NH4NiF3 (I4/mcm)
functional: r2SCAN
net magnetization: 0.0 μ_B/atom